* Zr3CN in R3c, neutral N vacancy, 30-atom cell: SCAN DOS near E_F (about ±0.4 eV) 0.595 states/eV per atom
* ReMo2TiS8 in Pmm2: PBE+D3(BJ) DOS near E_F (about ±0.4 eV) 0.442 states/eV per atom
* ordered Ge2.5Si0.5C in P3m1: PBE+D3(BJ) DOS near E_F (about ±0.4 eV) 0.128 states/eV per atom
* Ti2CGe MAX phase in P6_3/mmc: optB86b-vdW DOS near E_F (about ±0.4 eV) 0.425 states/eV per atom